Simulation summary

Within rev-vdW-DF2, Al(CH3)2 adsorbed on Al-terminated Al3Ta(110) precovered with 17.2 F per nm² (1.4 nm² cell) (remark: the surface itself rearranges; the layer rearranges into a lower form than its reference; may include a further rebuilding of the surface; the layer is metastable) is found to have a maximum Al-C bond length within the adsorbate of 1.95 Å and a length of the C–H bond in the adsorbed state of 1.10 Å.